Calculated properties

formula; space group; case; method; remark; result
one F atom replacing one O atom in amorphous Ga-Zn oxide (Ga:Zn atomic ratio 1:5); -; site: O, original coordination: 4 Zn (1.82, 2.05, 2.12, 2.18 Å); DFT-HSE06; "a learned potential made the glass; not checked against measurements; one site in one model"; Fermi level, counted upwards from the conduction band minimum, at which the ion takes two electrons and parts into a neutral O vacancy and a distant ion (charge +1) 0.17 eV
TiN; Fm-3m; ordered alloy formed by replacing 1 out of every 8 N atoms with B, neutral Ti8N7B cell of symmetry Fm-3m; DFT-r2SCAN; good to about 1 Å³; volume change per B atom (from the pure host) 3.2 Å³
clean Ru(0001); -; one impact of a neutral 5 eV Cl atom, normally incident on a substrate at 0 K, aimed 0.1 Å off the outermost ruthenium atom, along a line 0.10 Å from top-layer ruthenium and 1.48 Å from ruthenium 2.0 Å beneath the top; DFT-r2SCAN; "not checked against measurements; one trajectory, not a mean"; lasting energy change (of the relaxed slab holding the Cl and whatever left it, at rest, over the untouched slab and the free projectile) -3.89 eV
the gas-phase reaction Al(CH3CH(CH3)O)(CH3)2 + SiH3NHSiH3 → Al(N(SiH3)2)(CH3)2 + CH3CH(CH3)OH; -; "second reactant: a molecular model of an imide bridge; surface modeled: silicon nitride"; ωB97M-V//ωB97X-D3(BJ); not checked against measurements; Gibbs energy of reaction at 400 °C and 1 bar 39.2 kJ/mol
4H-SiC; -; interstitial H neighboring a C self-interstitial, total magnetic moment 0 μB for q = +1 and 1 μB for q = 0; DFT-r2SCAN; such values missed their lab check; "relaxation energy (charge +1, from the geometry of charge 0) 0.42 eV; Huang Rhys factor (charge +1, from the geometry of charge 0) 5.0; effective phonon energy (charge +1, along the +1/0 configuration coordinate) 77 meV; relaxation energy (charge 0, from the geometry of charge +1) 0.43 eV; Huang Rhys factor (charge 0, from the geometry of charge +1) 5.0; effective phonon energy (charge 0, along the +1/0 configuration coordinate) 80 meV"
C monomer on Ir(110); -; -; r2SCAN+rVV10; "not checked against measurements; the program warned about an electronic state; the slab's magnetism may be an artefact"; adsorption energy from the free atom (negative if bound) -7.379 eV
hydroxylated hexagonal La2O3(0001) at a coverage of 10.0 OH per nm²; -; "reaction O-H* + O-Ti(NMe2)3* → (O)2Ti(NMe2)2* + HNMe2 (later ligand exchange; following O-H* + Ti(NMe2)4 → O-Ti(NMe2)3* + HNMe2; the grafted Ti is bonded to one O and one OH of the surface), surface cell area 1.20 nm²"; HSE06-D3(BJ)//r2SCAN+rVV10; not checked against measurements; reaction energy (to the adsorbed products, before desorption) 0.14 eV
a-Ga-Zn-O (cation ratio Ga:Zn = 1:2); -; "Zn atom (bonded to 4 O; 3.43 Å from the defect) at interstitial H (charge -1; as H on metal; nearest metals Zn at 1.6 Å, Zn at 1.7 Å, Zn at 2.0 Å, Zn at 2.7 Å and Zn at 3.4 Å)"; DFT-r2SCAN; "not checked against measurements; a learned potential made the glass; usually not the lowest form at this charge; without the cell's charged background, about 0.2 eV higher per unit of positive charge; with the core hole its sign may differ"; "initial-state Zn 1s binding-energy shift (relative to its element's mean in the defect-free film) -0.24 eV; initial-state Zn 1s binding-energy shift (relative to the same atom without the defect) -0.21 eV"
SiO2 on 4H-SiC(11-20); -; "O atom (bonded to 2 Si at 1.63 to 1.64 Å with an angle of 129°; 2.7 Å from the defect's centre; 0.5 Å into the amorphous SiO2 from the interface) at N on C's site with added H (charge 0; 2.1 Å into the 4H-SiC from the interface) in a stack"; PBEsol ΔSCF on HSE06 geometries; "atoms' shifts narrowly missed their lab check; one small model of the interface"; "core-level O 1s binding-energy shift (relative to the mean line inside the amorphous SiO2 without the defect) -0.60 eV; initial-state part of the O 1s shift (relative to the mean line inside the amorphous SiO2 without the defect) 0.15 eV; final-state (screening) part of the O 1s shift (relative to the mean line inside the amorphous SiO2 without the defect) -0.75 eV"
clean Rh(111); -; "Cl atom (in Cl3Si; bonded to Si) of the adsorbed product of the step SiCl4 → SiCl3* + Cl*, surface concentration Γ = 1.01 nm⁻²"; PBEsol ΔSCF on r2SCAN+rVV10 geometries; "its lab check passed, but had no case like this; the product may have lower forms"; core-level Cl 2p3/2 binding energy (from the Fermi level, calibrated to one measured line) 199.03 eV
reaction Ni(acac)2(g) + 12 N2O(g) → Ni(s) + 6 CO2(g) + 4 CO(g) + 7 H2(g) + 12 N2(g); -; acac: acetylacetonate; CCSD(T) with measured sublimation enthalpies; -; reaction enthalpy at 298 K -31.98 eV
ordered Mg0.5Zn0.5Se; P-4m2; substitutional Al on the Mg site, atomically ordered alloy, each species in equilibrium with its pure elemental phase; rev-vdW-DF2 with HSE06 band edges; not checked against measurements; "formation energy with Fermi level in mid gap 0.50 eV; most stable charge with Fermi level in mid gap 1 e"
N vacancy near the interface of SiO2 on the polar faces of GaN; -; 3.2 Å into the GaN from interface 2, the N face, (000-1), of GaN against SiO2, at a site bonded to 4 Ga, Fermi level at the VBM of GaN, against N2 molecules; DFT-HSE06; "one site in one model; not checked against measurements"; "formation energy (charge +1) 0.82 eV; formation energy (charge 0) 3.85 eV; formation energy (charge -1) 6.77 eV"
amorphous In-Zn oxide (In:Zn = 1:5); -; Zn atom (bonded to 4 O at 1.90 to 2.20 Å), defect-free, quenched sample 5; r2SCAN with semicore states; "such values missed their lab check; a learned potential made the glass; the sign means little, as η is near 1"; quadrupole coupling C_Q of ⁶⁷Zn -26.1 MHz
CCC adsorbate on D0₂₃-type ZrAl3(110), Al termination; -; -; rev-vdW-DF2; -; "net Bader charge on the adsorbate -2.90 e; work function change on adsorption (one adsorbate per 1.47 nm²) 0.15 eV; highest harmonic wavenumber of the adsorbate 1718 cm-1"
hydrogenated a-C containing 36 atom % H (C96H54 supercell); -; reaction C=C + HCl → C(Cl)-CH of one molecule with one C=C bond, at one 1.34 Å bond picked for a low transition state, with the attacked C bonded to 3 C, and the double bond's other C to 1 H and 2 C at angles of 110° and 126° to the bond, in the product; r2SCAN+rVV10; the glass is a bond-switching model; "Bader charge of the attacked C 0.12 e; Bader charge of the double bond's other C 0.01 e; Bader charge of the molecule's Cl -0.32 e; Bader charge of the transferred H 0.04 e"
amorphous oxide with a metal composition of In:Ga:Zn = 1:3:2; -; "O atom (bonded to 2 Ga and 1 Zn; 2.48 Å from the defect) at interstitial H (charge -1; as H on metal; nearest metals Zn at 1.6 Å, Ga at 1.9 Å, Ga at 2.7 Å, Zn at 2.7 Å and Zn at 3.6 Å)"; DFT-r2SCAN; "such values missed their lab check; a learned potential made the glass; usually not the lowest form at this charge"; "quadrupole coupling C_Q of ¹⁷O 4.03 MHz; field-gradient asymmetry η 0.38"
α-Al2O3; R-3c; C on O's site next to interstitial Cu, charge 0, spin 1/2, about C1 symmetry, nucleus: Cu with 1 C at 1.91 Å, 5 O at 2.04 to 2.10 Å and 2 Al at 2.21 to 2.23 Å, part of the defect and with the most spin; DFT-HSE06; "transition-metal guests' couplings missed their lab check; the orbital term is left out, and may be large"; axial ⁶³Cu hyperfine coupling b (A∥ = a + 2b) 186 MHz
monoclinic HfO2; P21/c; substitutional W on the Hf site neighboring substitutional Al on the Hf site, charge -2, spin 3/2, about C1 symmetry, nucleus: Al with 6 O at 1.86 to 2.18 Å, part of the defect, 3.79 Å from the atom with the most spin; DD-PBE0 on HSE06 geometries; -; "quadrupole coupling eQVzz/h of ²⁷Al 3.52 MHz; net spin on the atom (in its Voronoi cell) 0.004 electrons"
wurtzite AlN; P63mc; substitutional Zr on the Al site neighboring substitutional S on the N site, charge -1, spin 1/2, about C1 symmetry, nucleus: Al with 4 N at 1.82 to 1.91 Å, 3.12 Å from the atom with the most spin; r2SCAN on HSE06 geometries; "the ground state is unsure; the isotropic part lacks core polarization"; "isotropic ²⁷Al hyperfine coupling a 10.1 MHz; axial ²⁷Al hyperfine coupling b (A∥ = a + 2b) 1.07 MHz"
ZnS; F-43m; under uniaxial tension along [100], all other stress components relaxed; DFT-PBEsol; past the first instability in r2SCAN; "true tensile stress (at 32.5% tensile strain) 24.9 GPa; true tensile stress (at 35% tensile strain) 26.3 GPa; true tensile stress (at 37.5% tensile strain) 27.6 GPa; true tensile stress (at 40% tensile strain) 28.6 GPa; true tensile stress (at 42.5% tensile strain) 29.4 GPa; true tensile stress (at 45% tensile strain) 30.0 GPa"
amorphous oxide with a metal composition of In:Ga:Zn = 3:2:1; -; In atom (bonded to 6 O at 2.08 to 2.53 Å), defect-free, melt-quenched sample 7; LAK on r2SCAN geometries; "such values missed their lab check, which had only other elements; a learned potential made the glass"; quadrupole coupling C_Q of ¹¹⁵In 227 MHz
F-43m ZnTe with [N_Te] = 1.1×10²¹ cm⁻³ (6.25% of Te sites); -; periodically arranged neutral impurities, cell dimensions from r2SCAN+rVV10 for the undoped crystal, no spin-orbit interaction; TASK on r2SCAN geometries; not checked against measurements; "band velocity relative to the undoped band's (corrected for the array's band folding, at the Fermi surface) 0.92; spectral weight kept by the unfolded band (at the Fermi surface) 84 %; share of the band on N (at the Fermi surface) 1.5 %; share of the band on the replaced atom before doping (at the Fermi surface) 5.1 %"
wurtzite GaN; P63mc; N self-interstitial neighboring substitutional B on the Ga site, charge +3, Cs symmetry, local vibrational mode: the 5th highest of 13, mostly of atoms other than the defect's N and B; DFT-r2SCAN; -; "harmonic wavenumber 848 cm-1; harmonic wavenumber (¹⁵N in place of ¹⁴N at the defect's N) 846 cm-1"
Al(Me-amd)(C2H5)2 adsorbed on Al/Ru-terminated RuAl(110); -; Me-amd: N,N'-dimethylacetamidinate; detailed balance with unit sticking on r2SCAN+rVV10//rev-vdW-DF2; "the same calculation in rev-vdW-DF2 missed its lab check on binding energies; the slab's lower magnetic state isn't used"; "log10 of the desorption rate constant in s⁻¹ (200 °C) -7.5; log10 of the desorption rate constant in s⁻¹ (300 °C) -2.4; log10 of the desorption rate constant in s⁻¹ (400 °C) 1.2"
Σ5 (310) symmetric tilt grain boundary about the [001] axis in L12 Al3Sc, with Ag substituting for Al; -; 1.89 solute atoms/nm²; DFT-r2SCAN; -; "shortest Ag-Al distance 2.67 Å; shortest Ag-Sc distance 3.10 Å; expansion normal to the boundary, relative to the clean one -0.02 Å"
amorphous Zr2Al2O7; -; reaction Al-O + H2 → Al-H + H-O of one molecule with one Al-O bond, at one 1.86 Å bond picked for a low transition state, with the attacked Al bonded to 5 O, and the leaving O to 2 Al and 2 Zr at angles of 90°, 132° and 140° to the bond, in the product; r2SCAN+rVV10; "a learned potential made the glass; other bonds change too"; "Bader charge of the attacked Al 2.47 e; Bader charge of the leaving O -1.40 e; Bader charge of the molecule's attacking H -0.68 e; Bader charge of the transferred H 0.58 e"
gaseous OsI2; -; name: osmium diiodide; binary-encounter-Bethe (BEB) theory on G0W0 levels//ωB97X-D3(BJ); not checked against measurements; "total electron-impact ionization cross section at 70 eV 16.9 Å²; total electron-impact ionization cross section at 100 eV 15.6 Å²; total electron-impact ionization cross section at 200 eV 11.6 Å²; total electron-impact ionization cross section at 500 eV 6.49 Å²; total electron-impact ionization cross section at 1000 eV 3.86 Å²"
otherwise H-covered Si(110); -; band of the rock of CH3 bonded to Si (2 modes per cell) at the reacting site after the step SiH3CH3(g) → SiH3* + CH3* (at two bonded surface atoms (bare Si and bare Si)), 1.3 nm² cell; rev-vdW-DF2; the product may have lower forms; harmonic wavenumber (intensity-weighted mean) 763 cm-1
HfN; Fm-3m; I migration by the interstitial mechanism, at rest I takes a site of N and pushes that atom out; PBEsol on rescaled r2SCAN geometries; "not checked against measurements; the lowest interstitial has a host atom off its site, which may take a high barrier to reach; the small cell strains the interstitial, raising its energy; the small cell strains the saddle, raising its energy; a lower path may have been missed; reaching this path from the most stable site may cost more"; "migration barrier for diffusion in three dimensions (without zero-point energy) 3.49 eV; migration barrier for diffusion in three dimensions (with zero-point energy from r2SCAN) 3.48 eV"
β-Si3N4 (0001) covered by 6.0 F and 6.0 NH per square nanometre; -; "O atom (bonded to C and Al; accepting an H bond from N) of intact adsorbed AlMe2(OiPr), surface concentration Γ = 0.67 nm⁻²"; HSE06 ΔSCF on r2SCAN+rVV10 geometries; "its lab check passed, but had no case like this; at best metastable, as a reacted form is lower"; core-level O 1s binding energy (from the vacuum level of the adsorbate-free surface, calibrated to one measured line) 535.74 eV
Si2N2O; Cmc21; substitutional Cr on the Si site, charge -1, spin 3/2, about C1 symmetry, nucleus: Cr with 1 O at 1.84 Å and 3 N at 1.91 to 1.92 Å, part of the defect and with the most spin; PBEsol on HSE06 geometries; "transition-metal guests' couplings missed their lab check; the orbital term is left out, and may be large"; "isotropic ⁵³Cr hyperfine coupling a 21.1 MHz; axial ⁵³Cr hyperfine coupling b (A∥ = a + 2b) -4.13 MHz"